r2SCAN gives MnFeAl4 (P4/mmm) a shear modulus of 90.2 GPa, a Young's modulus of 215 GPa, a Poisson ratio of 0.19, a density of 4.54 g/cm³, a hydrostatic bulk modulus of 116 GPa and a universal anisotropy index of 2.0.
r²SCAN+rVV10 gives Zn3TeSe2 (Cc) a bulk over shear modulus of 2.20, a longitudinal sound speed of 4.25 km/s, a transverse sound speed of 2.26 km/s, a mean sound speed of 2.53 km/s, a Debye temperature of 260 K and a minimum lattice thermal conductivity of 0.58 W/(m K).
r²SCAN+U gives Ca3FeAlHf2SiO12 (I-42d) a formation energy of -3.37 eV/atom.
r²SCAN+rVV10 shifted to the HSE06 gap gives Li3PaI7 (Cm) an onset of direct absorption at 1 per μm of 4.33 eV, a calculated onset above band gap of 1.10 eV, an onset of direct absorption at 10 per μm of 5.14 eV, a direct absorption at 589 nm of 0.00 per μm and an efficiency of an ideal solar cell 0.5 μm thick by direct absorption of 0.1 %.
r2SCAN predicts that Co3RhPt12 (P4/mmm) has a magnetisation of 0.56 T and a spin polarisation at Fermi level of -19 %.
r2SCAN gives ScIn (P4/mmm) (remark: metallic, and in good metals electrons carry most of the heat) an electronic thermal conductivity by Wiedemann Franz at 300 K of 36 W/(m K), a bulk over shear modulus of 1.83, a longitudinal sound speed of 4.58 km/s, a transverse sound speed of 2.57 km/s, a mean sound speed of 2.86 km/s, a Debye temperature of 303 K and a minimum lattice thermal conductivity of 0.68 W/(m K).
r²SCAN+rVV10 predicts that C17H12ClNO2 (P-1) has a field gradient Vzz (N) of 3.84 ×10²¹ V/m², a field gradient's asymmetry (N) of 0.93, a quadrupole coupling size (N) of 1.90 MHz, a highest NQR line (N) of 1.86 MHz, a field gradient Vzz (Cl) of 35.0 ×10²¹ V/m² and a field gradient's asymmetry (Cl) of 0.07.
r2SCAN gives MgInAlF6 (P312) a mean Bader basin volume (Mg) of 4.5 Å³, a mean Bader basin volume (In) of 31.4 Å³, a mean Bader basin volume (Al) of 3.0 Å³ and a mean Bader basin volume (F) of 15.6 Å³.